DFT results

Crystal	Symmetry	Method	Result
molybdenum nickel silicide (MoNi2Si3)	R3m, No. 160	PET-OMat-S (machine-learned potential)	elastic constant C44 66.70 GPa; Poisson's ratio (Hill average) 0.355; longitudinal speed of sound in a polycrystal 6.255 km/s; transverse speed of sound in a polycrystal 2.966 km/s; elastic Debye temperature 413.2 K
Rh-Cu-Al compound Rh2CuAl3	P4/mmm, No. 123	PET-OMat-S (machine-learned potential)	elastic constant C44 101.4 GPa; Poisson's ratio (Hill average) 0.298; longitudinal speed of sound in a polycrystal 5.971 km/s; transverse speed of sound in a polycrystal 3.203 km/s; elastic Debye temperature 447.5 K
Ga3B2NP4	R3m, No. 160	DFT-PBEsol	elastic constant C44 72.76 GPa; Poisson's ratio (Hill average) 0.228; Vickers hardness (empirical estimate) 12.02 GPa; longitudinal speed of sound in a polycrystal 7.374 km/s; transverse speed of sound in a polycrystal 4.378 km/s; elastic Debye temperature 588.7 K
ZrGeO4	I41/a	DFT-r2SCAN	elastic constant C44 80.07 GPa; Poisson's ratio (Hill average) 0.312; longitudinal speed of sound in a polycrystal 7.723 km/s; transverse speed of sound in a polycrystal 4.037 km/s; elastic Debye temperature 614.4 K
Rh4Zn3Sb	I4/mmm	PET-OMAD-S (machine-learned potential)	elastic constant C44 92.22 GPa; Poisson's ratio (Hill average) 0.321; longitudinal speed of sound in a polycrystal 5.075 km/s; transverse speed of sound in a polycrystal 2.605 km/s; elastic Debye temperature 361.2 K
Ta-Al compound Ta3Al2	P4/mbm, No. 127	EAM (force field)	elastic constant C44 61.11 GPa; Poisson's ratio (Hill average) 0.393; longitudinal speed of sound in a polycrystal 4.377 km/s; transverse speed of sound in a polycrystal 1.840 km/s; elastic Debye temperature 238.6 K
potassium lithium telluride (KLiTe)	P4/nmm, No. 129	DFT-PBEsol	elastic constant C44 10.59 GPa; Poisson's ratio (Hill average) 0.251; longitudinal speed of sound in a polycrystal 3.382 km/s; transverse speed of sound in a polycrystal 1.949 km/s; elastic Debye temperature 209.6 K
Ti-V-Ga compound Ti4VGa5	P4/mmm, No. 123	SevenNet-0 (machine-learned potential)	elastic constant C44 59.66 GPa; Poisson's ratio (Hill average) 0.392; longitudinal speed of sound in a polycrystal 5.269 km/s; transverse speed of sound in a polycrystal 2.225 km/s; elastic Debye temperature 301.5 K
thallium lithium manganese hydride (Tl2LiMnH6)	P-3m1, No. 164	MACE-MPA-0 (machine-learned potential)	elastic constant C44 2.04 GPa; Poisson's ratio (Hill average) 0.326; longitudinal speed of sound in a polycrystal 1.973 km/s; transverse speed of sound in a polycrystal 1.002 km/s; elastic Debye temperature 141.7 K
HfSnS2	R-3m	PET-MAD-S 1.6 (machine-learned potential)	elastic constant C44 9.10 GPa; Poisson's ratio (Hill average) 0.293
Ag-Cu compound Ag2Cu5	R-3m, No. 166	MACE-MPA-0 (machine-learned potential)	elastic constant C44 30.34 GPa; Poisson's ratio (Hill average) 0.352; longitudinal speed of sound in a polycrystal 4.234 km/s; transverse speed of sound in a polycrystal 2.022 km/s; elastic Debye temperature 281.1 K
W-Mo-Cr compound WMoCr	P3m1, No. 156	PET-OMat-S (machine-learned potential)	elastic constant C44 131.0 GPa; Poisson's ratio (Hill average) 0.301; longitudinal speed of sound in a polycrystal 5.722 km/s; transverse speed of sound in a polycrystal 3.052 km/s; elastic Debye temperature 415.7 K